Computed values

At the r2SCAN+rVV10 level, a near-interface Si dangling bond with three C neighbours in SiO₂ on the polar 4H-SiC surfaces (0.8 Å into the 4H-SiC from interface 1, the Si face, (0001), of 4H-SiC against SiO2, total charge 0, reaction: Si• + HCl → Si-Cl + H) (remark: one path at one site in one model; not checked against measurements) shows a reaction energy from separated reactants to separated products of 1.33 eV.

At the LC-ωPBE level, a Si dangling bond (backed by two Si and one Ge, a centre of the Pb family) near the interface of SiO₂ on Si₀.₇₅Ge₀.₂₅(001) coherently strained to Si (0.9 Å into the Si0.75Ge0.25 from interface 1, total charge 0, reaction: Si• + H2 → Si-H + H) (remark: one path at one site in one model; the same calculation in HSE06 missed its lab check) shows a reaction energy from separated reactants to separated products of 0.94 eV.